1. initially bare Si(100), with buckled dimers (p(2×2)), after adsorbing 1.7 HCl per nm², 1.18 nm² cell: r2SCAN+rVV10 (remark: from a provisional projection) pre-modification mean ICOHP of the Si-Si back bonds that survive, at surface Si that becomes bonded to 1 added Cl -5.59 eV, back-bond strength as mean ICOHP after modification, intact Si–Si bonds of surface Si bonded to 1 added Cl -5.30 eV
2. a-Si3N4 with mixed NH2/NH termination (restructured, HF uptake of 3.4 molecules nm⁻²), 1.16 nm² slab cell: r2SCAN+rVV10 (remark: a rebuilt layer, which a real surface needn't reach; from a provisional projection; one patch of a glass that a learned potential made) ICOHP before modification, averaged over the intact back bonds between Si and lifted surface N bound to 1 added H -7.52 eV, ICOHP on the modified surface averaged over the intact backbonds to Si neighbors of a raised surface N bearing 1 added H -8.54 eV
3. 4H-SiC(0001), with one H on each top Si atom, after adsorbing 4.1 HF per nm², 0.98 nm² slab cell: r2SCAN+rVV10 (remark: a rebuilt layer, which a real surface needn't reach; from a provisional projection; on the hexagonally stacked one of this polytype's two terraces) ICOHP before modification, averaged over the intact back bonds between Si and lifted surface C bound to 1 added H -7.02 eV, ICOHP on the modified surface averaged over the intact backbonds to Si neighbors of a raised surface C bearing 1 added H -7.49 eV
4. (0001)-oriented α-quartz SiO2 taken from a bare surface of siloxane bridges to a loading of 7.0 adsorbed HF per nm², 1.44 nm² slab cell: r2SCAN+rVV10 (remark: a rebuilt layer, which a real surface needn't reach; from a provisional projection) ICOHP before modification, averaged over the intact back bonds between Si and lifted surface O bound to 1 added H -9.01 eV, ICOHP on the modified surface averaged over the intact backbonds to Si neighbors of a raised surface O bearing 1 added H -9.26 eV